Computed values

Crystal  Symmetry  System  Functional  Surface energy σ [J m⁻²]
intermetallic BaPt2Au3  P6/mmm  (20-21)-oriented surface  r2SCAN  1.0
intermetallic SrCu6In6  Immm  (100)-oriented surface  r2SCAN  0.9
titanium niobium gallium germanide (Ti3NbGaGe7)  Pmm2  (112)-oriented surface  r2SCAN  1.2
Ti8W17Al7  Fm-3m  (210) surface  r2SCAN  2.7
La8PdTa6WO32  P1  (001)-oriented surface  r2SCAN  1.1
platinum germanide (Pt11Ge6)  Imm2  (112)-oriented surface  r2SCAN  1.2
Sr2Th3Si3C  P63/mcm  (0001) surface  r2SCAN  0.9
sodium bismuth oxide (Na6Bi2O)  C2/c  (112)-oriented surface  r2SCAN+rVV10  0.5
ordered Co3Ge0.5Si0.5  P4/mmm  (113)-oriented surface  r2SCAN  2.1
niobium rhenium boride (NbReB2)  Amm2  (015)-oriented surface  r2SCAN  2.6
intermetallic Zr2W3Re  Pmma  (111)-oriented surface  r2SCAN  3.3
vanadium cobalt boride (V3Co2B4)  Immm  (010)-oriented surface  r2SCAN  3.2
lanthanum yttrium oxide (La2YO3)  P-3m1  (0001)-oriented surface  r2SCAN+rVV10  1.3
calcium zinc selenide (CaZn4Se5)  P213  (110)-oriented surface  r2SCAN+rVV10  0.5
Zn2GaO2N  Cmc21  (130)-oriented surface  r2SCAN  1.4
thallium platinum sulfide (TlPt2S3)  P-3m1  (0001)-oriented surface  r2SCAN+rVV10  0.2
cubic perovskite SrNbO3  Pm-3m  (310) surface  r2SCAN+rVV10  1.6
Ni(BF4)F  P4/n  (100)-oriented surface  r2SCAN+U+rVV10  0.5
InGa3S5  P1  (11-1) surface  r2SCAN+rVV10  0.5
potassium beryllium phosphide (KBeP)  P63/mmc  (11-23)-oriented surface  r2SCAN  0.6
LuGa3  P63/mmc  (10-10) surface  r2SCAN+rVV10  1.3
CaAl2SiO6  C2  (100)-oriented surface  r2SCAN  2.3
copper vanadium selenide (Cu3VSe4)  Pmn21  (120)-oriented surface  r2SCAN  0.3
KBiSe2  Fd-3m  (100) surface  r2SCAN+rVV10  0.3